First-principles data

Ti₃Pd₅ (P4/mmm, No. 123) was studied in DFT (PBEsol), where its mean atomic volume equals 15.0 Å³/atom. Within DFT (PBE), ZrRuN₂ (R3̄m, No. 166) is found to have a mean atomic volume of 10.7 Å³/atom. Within DFT (r2SCAN), ordered Mg₀.₅Cd₀.₂₅Zn₀.₂₅O (P3m1, No. 156) (P3m1-type order, 40% pairs of dissimilar atoms) is found to have a mean atomic volume of 12.9 Å³/atom. CrTaS₂Se₂ (P3m1, No. 156) (+0.75% (0001) biaxial strain) was studied in rev-vdW-DF2, where its mean atomic volume equals 19.2 Å³/atom. In₂Ga₅As₇ (Cm, No. 8) (Cm-type order, 33% pairs of dissimilar atoms) was studied in PET-MAD-S 1.6 (machine-learned potential), where its mean atomic volume equals 24.4 Å³/atom. D022 VAl₃ (+1.2% (001) biaxial strain) was studied in r2SCAN+rVV10, where its mean atomic volume equals 14.6 Å³/atom. Ge9Si (I-4m2) (+1.2% biaxial strain in the (001) plane) was studied in DFT (PBEsol), where its mean atomic volume equals 22.8 Å³/atom. BiSb₃S₃Te₃ (R3m, No. 160) (uniaxial [100] strain of -1%) was studied in PBE+D3(BJ), where its mean atomic volume equals 27.7 Å³/atom.